elementary step *SiClI3 → *SiI3 + *Cl on tetragonal-phase MoSi2(110) with mixed Mo/Si termination
functional: RPBE//rev-vdW-DF2
intrinsic activation energy of the surface step, from the adsorbed reactant: 0.48 eV
transition-state energy referenced to the vapour-phase reactant: -0.96 eV

the reaction Zn(C2H5)(dmap)* → Zn(C2H5)* + dmap* on Ni(111), dmap: 1-dimethylamino-2-propoxide
functional: RPBE//rev-vdW-DF2
intrinsic activation energy of the surface step, from the adsorbed reactant: 0.07 eV
transition-state energy referenced to the vapour-phase reactant: -0.24 eV

cleavage of the Al(C2H5)2–dmap bond of adsorbed Al(C2H5)2(dmap) on the Al-terminated (10-11) surface of Ni2Al3, dmap: 1-dimethylamino-2-propoxide
functional: rev-vdW-DF2
remark: this method missed its lab check
intrinsic activation energy of the surface step, from the adsorbed reactant: 0.52 eV
transition-state energy referenced to the vapour-phase reactant: -1.44 eV

bond scission in SiF3I* yielding SiF3* + I* on Si-terminated HfSi(210) (axes chosen so that b < c < a)
functional: optB88-vdW//rev-vdW-DF2
remark: the same calculation in rev-vdW-DF2 missed its lab check
intrinsic activation energy of the surface step, from the adsorbed reactant: 0.16 eV
transition-state energy referenced to the vapour-phase reactant: -0.61 eV